Computed values

## monoclinic LiSi2As3 [Cc, No. 9]
r2SCAN+D4, averaged at 300 K results
direction-averaged hole mass: 0.40 m0

## cubic Pb2La2O7 [Fd-3m, No. 227]
r2SCAN, averaged at 300 K results
direction-averaged hole mass: 2.12 m0

## tetragonal K2AgAsCl6 [I4/m, No. 87]
r2SCAN+rVV10, averaged at 300 K results
direction-averaged hole mass: 0.51 m0

## zircon-type PbThV2O8 [I-4m2, No. 119]
r2SCAN, averaged at 300 K results
direction-averaged hole mass: 1.30 m0

## orthorhombic indium sulfide bromide [Pmmn, No. 59]
r2SCAN+rVV10, averaged at 300 K results
direction-averaged hole mass: 0.99 m0

## NiCr2Se3S [Cm]
r2SCAN, averaged at 300 K results
direction-averaged hole mass: 0.80 m0

## cubic Sr3PbSe4 [Pm-3m, No. 221]
r2SCAN+rVV10, averaged at 300 K results
direction-averaged hole mass: 0.20 m0

## La2ThO4Te [P4/mmm]
r2SCAN, averaged at 300 K results
direction-averaged hole mass: 0.67 m0

## tetragonal NaMn2SbSe [P4mm, No. 99]
r2SCAN, averaged at 300 K results
direction-averaged hole mass: 0.44 m0

## cubic ordered Mg0.5Cd0.5O [Fd-3m, No. 227]
r2SCAN, averaged at 300 K results
direction-averaged hole mass: 2.183 m0

## orthorhombic ordered CrSI0.5Cl0.5 [Pmm2, No. 25]
r2SCAN+rVV10, averaged at 300 K results
direction-averaged hole mass: 1.20 m0

## LiNbO3-type ZnTiO3 [R3c]
a calculation of effective masses (r2SCAN on HSE06's structure, without spin-orbit coupling) results
direction-averaged hole mass: 2.642 m0
DOS effective mass of electrons mde: 14.583 m0
lightest principal electron mass: 2.25 m0
maximum directional electron effective mass: 3.73 m0
energy separation to the next conduction band at the CBM: 0.28 eV
DOS effective mass md* for holes: 4.283 m0

## rhombohedral Ge4As2Te7 [R-3m, No. 166]
r2SCAN+rVV10, averaged at 300 K results
direction-averaged hole mass: 0.13 m0

## Cs2AgSnCl5 [Ima2]
r2SCAN, averaged at 300 K results
direction-averaged hole mass: 0.77 m0

## delafossite silver ferrite [R-3m, No. 166]
r2SCAN+U, averaged at 300 K results
direction-averaged hole mass: 1.76 m0

## monoclinic Li5SbO5 [C2/m, No. 12]
r2SCAN, averaged at 300 K results
direction-averaged hole mass: 1.88 m0

## tetragonal potassium tetrachloropalladate [P4/mmm, No. 123]
a calculation of effective masses (r2SCAN on HSE06's structure, without spin-orbit coupling) results
direction-averaged hole mass: 4.34 m0
DOS effective mass of electrons mde: 1.82 m0
lightest principal electron mass: 0.87 m0
maximum directional electron effective mass: 10.28 m0
energy separation to the next conduction band at the CBM: 4.73 eV
DOS effective mass md* for holes: 9.23 m0

## orthorhombic chromous chloride [Pnnm, No. 58]
r2SCAN+rVV10, averaged at 300 K results
direction-averaged hole mass: 11.26 m0

## tetragonal Sr2CaMgSn2 [P42/nmc, No. 137]
r2SCAN+rVV10, averaged at 300 K results
direction-averaged hole mass: 0.41 m0

## AgI [R3m]
r2SCAN+D4, averaged at 300 K results
direction-averaged hole mass: 0.95 m0

## cubic Sr3BiBr3 [Pm-3m, No. 221]
r2SCAN+rVV10, averaged at 300 K results
direction-averaged hole mass: 0.45 m0

## chalcopyrite ZnSiSb2
r2SCAN+rVV10, averaged at 300 K results
direction-averaged hole mass: 0.27 m0

## AgHg2PBr2 [I-42d]
r2SCAN+D4, averaged at 300 K results
direction-averaged hole mass: 1.23 m0

## CaC2-type barium peroxide
r2SCAN, averaged at 300 K results
direction-averaged hole mass: 2.94 m0